When a recoiling As atom in ordered In₀.₅Ga₀.₅As (CuAu-ordered zinc blende lattice, site with 2 Ga and 2 In neighbours, 144-atom simulation cell at 0 K, 9.95 eV recoil launched about 3° from [111] and 70° from the nearest bond direction, its line passing 2.2 Å from the As atom 3.3 Å in front, single trajectory) is calculated with RPBE on r2SCAN geometries (remark: not checked against measurements), the excess potential energy ΔE_pot over the pristine lattice at the trajectory's highest-energy snapshot is 7.40 eV.

When a recoiling F atom in AlF₃ (α-AlF₃ structure, PKA bonded to 2 Al, 176-atom cell, T = 0 K, PKA direction [0.7 0.3 -1 0.95], 28° off the closest bond direction, path passing 0.8 Å from the F atom 5.0 Å downstream, one run with E_PKA = 42.8 eV) is calculated with r2SCAN molecular dynamics, the potential energy relative to the perfect crystal at 2.7 fs is 4.48 eV, the potential energy relative to the perfect crystal at 4.35 fs is 13.12 eV, the potential energy relative to the perfect crystal at 6.13 fs is 16.42 eV, the potential energy relative to the perfect crystal at 9.05 fs is 15.77 eV, the potential energy relative to the perfect crystal at 13.76 fs is 18.07 eV and the potential energy relative to the perfect crystal at 20.8 fs is 17.40 eV.